{"compound": "breakdown of COOH already adsorbed on nickel (111) into CO* and OH*", "method": "rev-vdW-DF2", "d(C–O) at the transition state for the bond being cleaved [Å]": 1.76, "magnitude of the TS imaginary frequency with the slab atoms held fixed [1/cm]": 295, "transition-state net Bader charge of the adsorbate [e]": -0.48, "ZPE(TS) − ZPE(reactant state) [eV]": -0.08}